Calculated properties

Crystal; System; Method; Remark; Shift of the onset of the O K-edge absorption (relative to the same atom without the defect) [eV]; Shift of the centroid of the O K-edge absorption (relative to the same atom without the defect) [eV]
amorphous InGaZnO4 of low density (5.24 g/cm³); "O atom (neighbours Ga at 1.90 Å (which has 4 O), Ga at 1.93 Å (5 O), In at 2.06 Å (4 O); 2.32 Å from the defect) at an O vacancy (charge +2; the missing O was bonded to 1 In, 1 Ga and 1 Zn; nearest metals Ga at 2.1 Å, In at 2.4 Å, Zn at 2.4 Å, Zn at 2.8 Å and In at 3.2 Å)"; r2SCAN with half a core hole; "such values missed their lab check; a learned potential made the glass"; -0.73; -0.56
amorphous indium gallium oxide with an atomic In:Ga ratio of 1:5; "O atom (neighbours Ga at 1.79 Å (which has 4 O), Ga at 1.82 Å (4 O); 3.7 Å from the defect) at an O vacancy (charge +2; the missing O was bonded to 4 Ga; nearest metals Ga at 2.2 Å, Ga at 2.2 Å, Ga at 2.5 Å, Ga at 2.7 Å and Ga at 3.5 Å)"; r2SCAN with half a core hole; "such values missed their lab check; a learned potential made the glass"; -1.24; -0.75